{"compound": "VNiPt2", "space_group": "I4/mmm", "method": "r2SCAN", "unscreened free-electron (Drude) plasma energy [eV]": 4.03, "solar absorptance α_s (opaque) [%]": 34, "daylight transmission at 10 nm thickness [%]": 9, "absorptive part ε_2 of the interband dielectric function averaged from 800 to 2500 nm": 55}
{"compound": "CaMgRh2Ge2", "space_group": "P-3m1", "method": "r2SCAN", "remark": "metallic, and in good metals electrons carry most of the heat", "electronic thermal conductivity from the Wiedemann–Franz law at room temperature [W/mK]": 36, "Pugh ratio (K/G)": 1.85, "longitudinal elastic wave velocity (v_l) [km/s]": 4.80, "speed of sound (transverse waves) [km/s]": 2.69, "mean sound velocity v_m [km/s]": 3.00, "θ_Debye [K]": 339, "minimum lattice thermal conductivity [W/mK]": 0.82}
{"compound": "tetragonal DyMn2Si2", "space_group": "I4/mmm", "method": "r2SCAN", "stiffness matrix element C11 [GPa]": 216, "stiffness matrix element C12 [GPa]": 109, "stiffness matrix element C13 [GPa]": 74.8, "stiffness matrix element C33 [GPa]": 227, "stiffness matrix element C44 [GPa]": 108, "stiffness matrix element C66 [GPa]": 122}
{"compound": "monoclinic Y6Rh2S", "space_group": "P21/c", "method": "r2SCAN", "E_f [eV/atom]": -0.90}